Computed values

Formula  Case  Functional  Remark  Defect level (+3/+2) above E$_{V}$ of a-InGa$_{3}$Zn$_{2}$O$_{8}$ [eV]
O-site N near the a-Al$_{2}$O$_{3}$/a-InGa$_{3}$Zn$_{2}$O$_{8}$ interface  d = 6.3 Å from interface 1 into a-InGa$_{3}$Zn$_{2}$O$_{8}$, first shell 1 Ga / 2 In / 1 Zn  DFT-r2SCAN  one site in one model; one charge is only metastable; the glass itself may hold the carrier; includes a wider rearrangement of the stack; not converged with the cell's size; an unsure charge correction; its depth differs with its charge; the same calculation in HSE06 missed its lab check  2.13